Computed values

[r2SCAN+rVV10] H-terminated Ge(001)-(2×1) except at the reaction site, reaction SnCl2(g) → SnCl2* (addition to dangling bonds; the Sn atom bridges the two sites) at the two atoms of one dimer (bare Ge and bare Ge), 2.56 nm² surface cell: newly formed Sn-Ge bond length in the product (shorter of two) = 2.65 Å, final-state Sn–Ge bond length (longer of the two bonds formed) = 2.65 Å